First-principles data

Q: What does DFT (r2SCAN) give for rhombohedral Pt₃Ru₂ (R-3m)?
A: The ρ is 17.86 g/cm3, the mean NN distance is 2.671 Å, the lattice parameter along the a axis is 2.728 Å, the c-axis length is 34.09 Å and the average bond length from Ru to its 12 closest atoms is 2.702 Å.